Computed values

WN(0001) deposited on TiSi(210), fit 3
functional: r2SCAN+rVV10
ideal work of separation (W_sep): 4.82 J m-2
minimum atom–atom distance between film and substrate: 2.38 angstrom
ΔΦ (WN relative to TiSi): 0.849 eV

BP(110) covered by Cd
functional: r2SCAN with HSE06 band edges
remark: this method failed a lab check: a barrier's change between two contacts on one III–V crystal; this method failed a lab check: a barrier's change between two nitrides or other such compounds on Si or Ge
Schottky barrier Φn: 1.30 eV
Schottky barrier Φp: 0.647 eV

Re(101̄0) deposited on InGaP₂(001) [zincblende (100)]
functional: r2SCAN+rVV10
remark: this method failed a lab check: work of separation
ideal work of separation (W_sep): 2.98 J m-2

P63mc CdS(0001)A on R-3c Al2O3(0001)
functional: r2SCAN+rVV10
ideal work of separation (W_sep): 1.08 J m-2
minimum atom–atom distance between film and substrate: 2.33 angstrom
interfacial dipole shift: -0.223 eV

P-3m1 Li2CeP2(0001) on F-43m GaAs(111)B
functional: r2SCAN+rVV10
ideal work of separation (W_sep): 1.10 J m-2
minimum atom–atom distance between film and substrate: 2.45 angstrom
interfacial dipole shift: -2.27 eV

a-SiO₂/a-HfO₂ (oxide layer: 50% Lu + 50% Nd)
functional: DFT (r2SCAN)
remark: a learned potential made the glass
ΔVT: -0.295 V
added stack thickness Δt: 2.56 angstrom
formation energy per cation from the crystalline oxide: -0.169 eV

Fm-3m ZrN(100) on P63mc GaN(10-10)
functional: r2SCAN+rVV10
remark: this method failed a lab check: work of separation
ideal work of separation (W_sep): 2.27 J m-2

CrB-type ScSi (space group Cmcm, #63)
functional: DFT (r2SCAN)
formation enthalpy: -0.87 eV per atom

W₅Si₃(100) contact to Sc₂O₃(100)
functional: r2SCAN+rVV10 with HSE06 band edges
remark: this method failed a lab check: a barrier's change between two metals on one substrate
Schottky barrier Φn: 1.46 eV
Schottky barrier Φp: 4.22 eV

P-3m1 Cs2PtC2(10-10) on F-43m ZnSe(110)
functional: r2SCAN+rVV10
ideal work of separation (W_sep): 0.227 J m-2
minimum atom–atom distance between film and substrate: 3.63 angstrom
interfacial dipole shift: -1.47 eV

Pb(111) contact to BAs(111)B, fit 2
functional: r2SCAN+rVV10 with HSE06 band edges
remark: this method failed a lab check: a barrier's change between two metals on one substrate
Schottky barrier Φn: 1.61 eV
Schottky barrier Φp: 0.144 eV

BaZnF₄(110)/ThCu₂P₂(101̄1) heterojunction
functional: r2SCAN+rVV10 with HSE06 band edges
VBO (BaZnF₄ relative to ThCu₂P₂): -4.78 eV
CBO (BaZnF₄ relative to ThCu₂P₂): 2.04 eV